Within RPBE//rev-vdW-DF2, NH2 on Me-amd-precovered Ir(111) (2.5 Me-amd/nm²) (1.61 nm² cell, Me-amd: N,N'-dimethylacetamidinate) (remark: the same calculation in rev-vdW-DF2 missed its lab check on clean surfaces; the clean surface's cell may differ in width) is found to have an adsorption energy difference from the bare surface (positive if weaker) of 0.21 eV.

Rh(MeCp)(chd) adsorbed on Rh(111) precovered with 5.7 NH per nm² (1.57 nm² cell, chd: 1,3-cyclohexadiene) was studied in r2SCAN+rVV10//rev-vdW-DF2 (remark: the same calculation in rev-vdW-DF2 missed its lab check on clean surfaces; the slab's lower magnetic state isn't used; it binds differently on the clean surface), where its adsorption energy difference from the bare surface (positive if weaker) equals 0.69 eV.